At the PBEsol on rescaled r2SCAN geometries level, a free-standing 1.52 nm diameter [100] nanowire of Ta [Im-3m] (33 atoms per repeat) (remark: this method missed its lab check on elements' work functions) shows a work function of 4.17 eV. At the r2SCAN meta-GGA level, a free-standing 1.32 nm diameter [010] nanowire of TiSi2 [Fddd] (with a the shortest axis and c the longest, 81 atoms per repeat, as Ti27Si54) (remark: this method missed its lab check on elements' work functions; partly reconstructed from the ideal cut) shows a work function of 4.06 eV. At the r2SCAN+rVV10 level, bare Cu(111) following sulfur adsorption, 13.7 × 10¹⁴ cm⁻² S added (0.66 nm² cell) (remark: a rebuilt layer, which a real surface needn't reach; this method missed its lab check on level shifts) shows a work function of 5.17 eV and a change in work function from the unmodified surface of 0.23 eV. At the rev-vdW-DF2 level, an adlayer of OH on Si-terminated ZrSi2(021) (axes c < a < b) (0.92 nm² cell) shows a work function (1.1 per nm²) of 4.62 eV, a mean Bader charge per adsorbate (1.1 per nm²) of -0.80 e, a work function (4.4 per nm²) of 3.82 eV and a mean Bader charge per adsorbate (4.4 per nm²) of -0.81 e. At the rev-vdW-DF2 level, an adlayer of SiH on Mo(111) (1.2 nm² cell) shows a work function (10.0 per nm²) of 4.59 eV, a mean Bader charge per adsorbate (10.0 per nm²) of -0.26 e, a work function (10.8 per nm²) of 4.49 eV, a mean Bader charge per adsorbate (10.8 per nm²) of -0.23 e, a work function (11.6 per nm²) of 4.41 eV and a mean Bader charge per adsorbate (11.6 per nm²) of -0.20 e. At the r2SCAN+rVV10 level, pseudomorphic Zr/Hf(0001) (1 monolayer) (remark: the slab's magnetism may be an artefact) shows a work function of 4.13 eV, a shortest distance from the first layer to substrate Hf of 3.06 Å, a magnitude of the top layer's Hirshfeld spin moment per atom of 0.98 μB and a top layer's d-band centre relative to the Fermi level of 1.47 eV. At the rev-vdW-DF2 level, an adlayer of acac on Si-terminated PtSi(011) (axes b < a < c) (1.58 nm² cell, acac: acetylacetonate) (remark: the surface itself rearranges; a forced packing, past saturation) shows a work function (5.1 per nm²) of 3.98 eV and a mean Bader charge per adsorbate (5.1 per nm²) of -0.86 e. At the rev-vdW-DF2 level, CH/Ru(101̄1) (0.93 nm² cell) shows a work function (1.1 per nm²) of 5.05 eV, a mean Bader charge per adsorbate (1.1 per nm²) of -0.60 e, a work function (4.3 per nm²) of 4.67 eV, a mean Bader charge per adsorbate (4.3 per nm²) of -0.59 e, a work function (7.6 per nm²) of 4.45 eV and a mean Bader charge per adsorbate (7.6 per nm²) of -0.53 e.